Calculated properties

triclinic N2OTi2 (space group P1) by r2SCAN → elastic constant (C11) 386 GPa, elastic constant (C12) 161 GPa, elastic constant (C13) 160 GPa, elastic constant (C22) 381 GPa, elastic constant (C23) 150 GPa, elastic constant (C33) 373 GPa
tetragonal Cu2NbSi4Ti (space group P4mm) by r2SCAN → elastic constant (C11) 288 GPa, elastic constant (C12) 117 GPa, elastic constant (C13) 94.3 GPa, elastic constant (C33) 241 GPa, elastic constant (C44) 132 GPa, elastic constant (C66) 143 GPa
orthorhombic Al8Co2Rh (space group Immm) by r2SCAN → elastic constant (C11) 259 GPa, elastic constant (C12) 113 GPa, elastic constant (C13) 98.9 GPa, elastic constant (C22) 169 GPa, elastic constant (C23) 115 GPa, elastic constant (C33) 234 GPa
monoclinic Sb3SnTe6 (space group Cm) by r2SCAN+rVV10 → elastic constant (C44) 20.8 GPa, elastic constant (C55) 15.6 GPa, elastic constant (C66) 10.8 GPa, elastic constant (C15) -2.0 GPa, elastic constant (C25) 6.1 GPa, elastic constant (C35) -7.5 GPa
C15H12N2OS (space group P-1) by r2SCAN+rVV10 → elastic constant (C44) 9.5 GPa, elastic constant (C55) 5.0 GPa, elastic constant (C66) 9.6 GPa, elastic constant (C14) 4.1 GPa, elastic constant (C15) -0.1 GPa, elastic constant (C16) -7.4 GPa
tetragonal CoDyIn5 (space group P4/mmm) by r2SCAN → elastic constant (C11) 139 GPa, elastic constant (C12) 43.9 GPa, elastic constant (C13) 49.3 GPa, elastic constant (C33) 138 GPa, elastic constant (C44) 36.7 GPa, elastic constant (C66) 45.6 GPa
monoclinic Pd2SiY2 (space group C2/c) by r2SCAN → elastic constant (C11) 168 GPa, elastic constant (C12) 82.2 GPa, elastic constant (C13) 81.2 GPa, elastic constant (C22) 127 GPa, elastic constant (C23) 107 GPa, elastic constant (C33) 145 GPa
cubic Cu2MgMn3O8 (space group P4332) by r2SCAN+U → elastic constant (C11) 236 GPa, elastic constant (C12) 134 GPa, elastic constant (C44) 80.9 GPa